Calculations on an O atom (bonded to 3 In and 1 Zn; 2.63 Å from the defect) at an O vacancy holding one H (charge +1; as H on metal; the missing O was bonded to 3 In and 1 Zn; nearest metals Zn at 1.8 Å, In at 2.2 Å, In at 2.3 Å, In at 2.5 Å and Zn at 3.0 Å) in amorphous InGaZnO4 with LAK on r²SCAN geometries (remark: such values missed their lab check; a learned potential made the glass) yield an electric quadrupole coupling constant C_Q of the O-17 nucleus of 1.62 MHz.